Calculated properties

Zr2WO6 (C2/m), (111) surface; r²SCAN+U+rVV10; surface energy γ: 1.26 J/m2
Sr2ZnAsP (Pmmn); DD-r²SCANH with spin-orbit coupling; theoretical band gap: 0.96 eV
Pb2Y2O7 (Fd-3m), (211) surface plane, atoms: as cut; HSE06, as a correction to r²SCAN+rVV10; ionisation potential at the HSE06 level: 6.03 eV; EA (HSE06): 3.69 eV
CuGeSiAs3 (Cm); HSE06 hybrid DFT; cell volume per atom: 21.4 A^3/atom
TiNbB2 (Amm2); r2SCAN meta-GGA; magnetic moment: 0.00 μ_B/atom
antiperovskite Sr3SnO (Pm-3m); r²SCAN+rVV10; magnetic moment: 0.00 μ_B/atom
DyHO (R-3m); DD-r²SCANH (remark: 4f levels left out); Eg^dir − Eg (DD-r2SCANH): 0.91 eV
Zr5Sb3 (P6_3/mcm), (0001) surface plane; r2SCAN meta-GGA; surface energy γ: 1.18 J/m2
Na2SnSe3 (P2_1/c); GGA-PBEsol; area fraction of the dominant facet family in the Wulff shape: 38 %; flatness of the minimum-surface-energy crystal shape: 1.25
Nb24Si48C (C222), spin polarisation off; r2SCAN meta-GGA; cell volume per atom: 14.4 A^3/atom
rhombohedral perovskite LAO, (11-20) surface plane; RPBE; hydrogen adsorption energy calculated with the RPBE functional: 1.20 eV
double perovskite Ca2ScTaO6; r2SCAN meta-GGA; mass density: 5.48 g cm⁻³; energy above the convex hull of competing phases: -31 meV/atom; E_coh: 6.82 eV atom⁻¹
ZrRh (Cmcm), (131) surface plane; r2SCAN meta-GGA; electron work function: 3.98 eV
manganese metasilicate (C2/c); r²SCAN+U; mass density: 3.75 g cm⁻³; energy above the convex hull of competing phases: 5 meV/atom; vs measured: MnSiO3 (rhodonite, P-1): density 3.6 g/cm³
Zr3AlO (Cmcm); r2SCAN meta-GGA; incompressibility: 147 GPa
normal spinel manganese gallate, ion: Li, by: interstitial, directions: 1; HSE06 (on a learned potential's structures, which DFT didn't relax again where its forces were small, with any size correction from that potential's own relaxations, and in HSE06's lattice); lithium interstitial migration energy along the most favorable pathway (HSE06): 0.283 eV